DFT results

Compound; Symmetry; Functional; Calculated energy gap [eV]; experiment
Li2SrCaH6; P4/mmm; HSE06 hybrid DFT; 2.20; -
NbNS; No. 156; HSE06 hybrid DFT; 1.48; -
Ga₇Ni₃; No. 229; r2SCAN meta-GGA; 0.00; -
AuLu₂O₂Br₃; No. 11; HSE06 hybrid DFT; 2.78; -
ThY₂CaTe₆; No. 26; HSE06 hybrid DFT; 0.81; -
Li2TlPS4; I-42m; HSE06 hybrid DFT; 2.85; -
PdSr₂Ba₅; No. 87; r2SCAN meta-GGA; 0.00; -
TiLi₂S₃; No. 12; r2SCAN+rVV10; 0.98; -
Na2SrCdAs2; Pmc21; r2SCAN meta-GGA; 0.51; -
Au₃O₅C; No. 12; HSE06 hybrid DFT; 1.58; -
monoclinic NO₂; -; HSE06 hybrid DFT; 4.27; -
MnTe₂; No. 164; HSE06 hybrid DFT; 0.00; -
SnHgK₂Po₄; No. 121; r2SCAN+rVV10; 0.20; -
AuCsICl₂; No. 139; HSE06 hybrid DFT; 1.86; -
K4CuO4; C2/m; r2SCAN meta-GGA; 0.38; -
VFeO₄; No. 9; HSE06 hybrid DFT; 3.16; VFeO4 (phase I, P-1): band gap 2.1 eV